Simulation summary

crystal & case & method & remark & isotropic ¹⁷O hyperfine constant a$_{iso}$ [MHz] & principal ¹⁷O hyperfine coupling constant of smallest magnitude [MHz] & ¹⁷O HFC tensor principal value of intermediate magnitude [MHz] & principal ¹⁷O hyperfine coupling constant of largest magnitude [MHz] \\
\hline
amorphous In-Ga-O with In:Ga = 1:2 & O atom (neighbours Ga at 1.87 Å (which has 4 O), Ga at 1.92 Å (4 O), In at 2.13 Å (4 O); 4.08 Å from the defect) at an O vacancy holding one H (charge 0; as H on metal; the missing O was bonded to 4 In; nearest metals In at 2.0 Å, In at 2.3 Å, In at 2.4 Å, Ga at 3.4 Å and Ga at 3.6 Å) & HSE06 on r2SCAN geometries & not checked against measurements; a learned potential made the glass; it may ionize in a larger cell; this form is never the stable one in HSE06 & -167 & -161 & -162 & -179 \\
amorphous indium gallium zinc oxide with an atomic ratio of In:Ga:Zn = 1:1:4 & O atom (neighbours Ga at 1.84 Å (which has 4 O), Ga at 1.85 Å (3 O), Zn at 1.95 Å (4 O); 2.91 Å from the defect) at an O vacancy with one H 2.5 Å away (charge 0; as H on metal; the missing O was bonded to 1 In, 1 Ga and 2 Zn; the metals nearest to the vacant site are Ga at 1.8 Å, Zn at 2.1 Å, In at 2.4 Å, Zn at 2.5 Å and Ga at 3.3 Å) & r2SCAN & not checked against measurements; a learned potential made the glass; this form is never the stable one in HSE06 & -27.0 & -14.8 & -15.0 & -51.4 \\
amorphous Ga-Zn-O with Ga:Zn = 1:2 & O atom (neighbours Zn at 1.97 Å (which has 4 O), Zn at 1.98 Å (4 O), Zn at 2.02 Å (3 O), Zn at 2.05 Å (4 O); 3.86 Å from the defect) at an O vacancy holding one H (charge 0; as H on metal; the missing O was bonded to 1 Ga and 3 Zn; nearest metals Zn at 1.7 Å, Zn at 2.0 Å, Zn at 2.1 Å, Ga at 2.2 Å and Zn at 3.3 Å) & LAK on r2SCAN geometries & not checked against measurements; a learned potential made the glass; this form is never the stable one in HSE06 & -32.7 & -26.2 & -26.2 & -45.6 \\
amorphous Ga-Zn oxide (Ga:Zn = 2:1) & O atom (neighbours Ga at 1.89 Å (which has 4 O), Ga at 1.89 Å (3 O), Zn at 1.97 Å (4 O); 3.04 Å from the defect) at an O vacancy (charge +1; the missing O was bonded to 2 Ga and 1 Zn; nearest metals Ga at 1.8 Å, Zn at 1.9 Å, Ga at 2.2 Å, Ga at 2.7 Å and Zn at 3.3 Å) & HSE06 on r2SCAN geometries & not checked against measurements; a learned potential made the glass; this form is never the stable one in HSE06 & -41.3 & -31.0 & -31.3 & -61.6 \\